Simulation summary

compound & system & functional & remark & IR intensity per cell with the field normal to the surface [km/mol] \\
\hline
amorphous InGaZnO$_{4}$ with a surface OH density of 6.9 nm⁻² & band of the bend of OH bonded to Ga and In (the highest in wavenumber of 3 such; one mode per cell) at the reacting site before the step O-H* + AlMe3 → O-AlMe2* + CH4, simulation cell of 1.2 nm² & PBEsol & not checked against measurements; one small patch, and a learned potential made the glass & 5.6 \\